1. solid Zr(C6H10NO)2(NEt2)2 (C6H10NO has SMILES CN=C(C)C=C(C)[O-]), molecular crystal, space group C2/c, 2 formula units per primitive cell: r²SCAN-D4//rev-vdW-DF2 (remark: the same calculation in rev-vdW-DF2 missed its lab check on differences between like compounds) ΔH_sub(298 K) 116.4 kJ mol⁻¹
2. sublimation 1/2 Hf2(C6H15NSi)2(NMe2)4(s) → HfC10H27N3Si(g) (C6H15NSi has SMILES CC(C)(C)[Si](C)(C)[N-2]), molecular crystal, space group P21/c, 2 formula units per primitive cell: rev-vdW-DF2 (remark: this method missed its lab check on differences between like compounds; this functional's sublimation energies depend on the pseudopotentials) ΔH_sub(298 K) 342.3 kJ mol⁻¹
3. solid Cu(C5H2F7N2)2 (C5H2F7N2 has SMILES N=C(C(F)=C([NH-])C(F)(F)F)C(F)(F)F), molecular crystal, space group P21/c, 4 formula units per primitive cell: r²SCAN+rVV10//rev-vdW-DF2 (remark: the same calculation in rev-vdW-DF2 missed its lab check on differences between like compounds) ΔH_sub(298 K) 141.7 kJ mol⁻¹
4. sublimation 1/2 In2(mmp)2(Me)4(s) → InC7H17O2(g), molecular crystal, space group P21/c, 2 formula units per primitive cell: r²SCAN+rVV10//rev-vdW-DF2 (remark: the same calculation in rev-vdW-DF2 missed its lab check on differences between like compounds) ΔH_sub(298 K) 150.8 kJ mol⁻¹